First-principles data

| Compound | Space group | Case | Functional | Remark | Result |
|---|---|---|---|---|---|
| non-crystalline Si2N2O with 1.7 NH2, 3.4 OH and 3.4 NH terminations per nm² | - | Br atom (bonded to Hf; one of 4 alike) of intact adsorbed HfBr4, adsorbed at an areal density of 0.85/nm² | r2SCAN ΔSCF on r2SCAN+rVV10 geometries | its lab check passed, but had no case like this; one small patch, and a learned potential made the glass; the surface is metastable, as it has a lower form | core-level Br 3d5/2 binding energy (from the vacuum level of the adsorbate-free surface, calibrated to one measured line) 73.88 eV |
| monoclinic HfO2 | P21/c | Ta on Hf's site next to interstitial H, net spin 0 μB at charge 0 and 1 μB at charge -1 | DFT (r2SCAN) | from an extrapolated curve; such values missed their lab check | relaxation energy (charge -1, from the geometry of charge 0) 0.68 eV; Huang Rhys factor (charge -1, from the geometry of charge 0) 14 |
| β-gallium oxide | - | Au_{Ga} defect, charge +1, spin 1/2, on the Ga site with 6 O at a mean 2.00 Å, about C1 symmetry, nucleus: Au with 6 O at 1.99 to 2.25 Å, part of the defect and with the most spin | hybrid DFT (HSE06) | transition-metal guests' couplings missed their lab check; the orbital term is left out, and may be large | principal ¹⁹⁷Au hyperfine value (smallest in size) -38.9 MHz; principal ¹⁹⁷Au hyperfine value (middle in size) -90.2 MHz; principal ¹⁹⁷Au hyperfine value (largest in size) -95.5 MHz; core-polarization part of the isotropic ¹⁹⁷Au hyperfine coupling -72.8 MHz |
| monoclinic zirconia | - | Cl_{O}-Mg_{Zr} associate, charge -2, spin 1/2, on the O site with 3 Zr at a mean 2.09 Å, about C1 symmetry, nucleus: Zr with 7 O at 2.05 to 2.29 Å, 3.29 Å from the atom with the most spin | DD-PBE0 on HSE06 geometries | hardly checked against measurements for such a metal; the orbital term is left out, and may be large; the isotropic part lacks core polarization | axial ⁹¹Zr hyperfine coupling b (A∥ = a + 2b) -1.15 MHz |
| reactant adduct in the vapor-phase protolysis step TiCl4 + CH3SH → Ti(CH3S)Cl3 + HCl | - | 2S+1 = 1 | PW6B95-D3(BJ)//ωB97X-D3(BJ) | not checked against measurements | enthalpy at 298 K relative to the separated reactants -33.6 kJ/mol |
| amorphous In-Zn-O with In:Zn = 1:5 | - | O atom (bonded to 4 Zn; 3.48 Å from the defect) at interstitial H (charge +1; as a hydroxyl; nearest metals Zn at 2.3 Å, Zn at 2.4 Å, Zn at 2.6 Å, Zn at 2.7 Å and Zn at 2.8 Å) | LAK on r2SCAN geometries | such values missed their lab check; a learned potential made the glass; includes a lasting rearrangement of the glass | quadrupole coupling C_Q of ¹⁷O -1.03 MHz |
| clean rutile TiO2(110) | - | ordered monolayer of the phosphonic acid C11H26NO3P (R-PO(OH)2 → RPO3H* + H*, R = 11-aminoundecyl, H* on a surface anion) | BEEF-vdW on rev-vdW-DF2 geometries | not checked against measurements; sensitive to the slab's thickness; a small difference, which magnifies errors; at one density or more, not every molecule is bonded to the surface; at one density or more, protons moved, so the layer isn't quite the equation's product | reaction energy per added molecule (on going from 3.49 to 5.23 per nm², negative if favourable) -0.8 eV |
| amorphous In-Zn-O with In:Zn = 1:1 | - | O atom (bonded to 4 In; 2.61 Å from the defect) at interstitial H (charge +1; as a hydroxyl; nearest metals Zn at 2.5 Å, Zn at 2.6 Å, Zn at 2.6 Å, In at 2.6 Å and In at 2.8 Å) | DFT (r2SCAN) | not checked against measurements; a learned potential made the glass; without the cell's charged background, about 0.2 eV higher per unit of positive charge; with the core hole its sign may differ | initial-state O 1s binding-energy shift (relative to its element's mean in the defect-free film) -0.12 eV; initial-state O 1s binding-energy shift (relative to the same atom without the defect) -0.06 eV |
| reaction N2H4* → 2 NH2* on Rh(111) precovered with 2.5 Me-amd per nm² | - | 1.57 nm² cell, Me-amd: N,N'-dimethylacetamidinate | RPBE//rev-vdW-DF2 | any barrier to entering the layer is left out | energy of the transition state relative to the gas-phase reactant 0.66 eV |
| (111)Si/SiO2 structure | - | O atom (bonded to 2 Si at 1.62 to 1.64 Å with an angle of 153°; 1.9 Å from the defect's centre; 1.0 Å into the amorphous SiO2 from the interface) at a Si vacancy (charge -1; spin moment 1 μB; 0.9 Å into the Si from the interface) in a stack | hybrid DFT (HSE06) | one small model of the interface; the carrier is trapped on other atoms nearby | intrinsic-atomic-orbital (IAO) charge of O (ground state) -0.91 e |
| Si(100)-(2×1):H,NH2 with one of each on every dimer and all NH2 along the same edge of the row | - | Ru atom (in O2Ru; bonded to 2 O, and to 3 Si of the surface) of reacted RuO4 (split into ORu (on Si) and 3 × O (on Si)), adsorbed at an areal density of 0.85/nm² | r2SCAN on r2SCAN+rVV10 geometries | other products may be lower; less sure, as electrons probably drifted into a level that the hole pulls down | Bader charge of Ru (with the core hole, counting its charge) -0.34 e; adsorbate's gain of Bader electrons with the core hole (which overstates the charge transfer) 1.03 |
| gallium nitride | - | As_{N}-Cd_{Ga} associate, most favourable atomic arrangement for each defect charge | DFT (r2SCAN) | not checked against measurements | lowest principal value of the elastic dipole (positive if it expands the crystal) (charge +1, Fermi level at the valence band top) 16.0 eV; middle principal value of the elastic dipole (positive if it expands the crystal) (charge +1, Fermi level at the valence band top) 35.9 eV; highest principal value of the elastic dipole (positive if it expands the crystal) (charge +1, Fermi level at the valence band top) 35.9 eV |
| gas-phase dissociative electron attachment e⁻ + Hdmamp → (CH3)2NCH2C(CH3)2 + OH⁻ | - | parent molecule: 1-dimethylamino-2-methyl-2-propanol | CCSD(T)//ωB97X-D3(BJ) | not checked against measurements | thermochemical threshold energy at 0 K 2.29 eV |
| WO3 | P21/c | Pd on W's site | DD-RSH-CAM | the carriers may be the host's own; a charge may not be stable | highest stable charge 2 e |
| gaseous Fe(CO)4(NMe3)⁻ | - | doublet, in loosely held pieces, anion of: tetracarbonyl(trimethylamine)iron | ωB97X-D3(BJ) | - | shortest Fe-C distance 1.772 Å; Fe-N distance 5.083 Å |
| O vacancy with added NH near the a-Al2O3/a-SiO2 interface | - | 1.2 Å from interface 1 on the amorphous Al2O3 side | hybrid DFT (HSE06) | one site in one model; the glass itself may hold the carrier; the passivant doesn't stay bonded at the defect; this method missed its lab check | transition level above valence band of amorphous Al2O3 (+3/+2) 0.17 eV |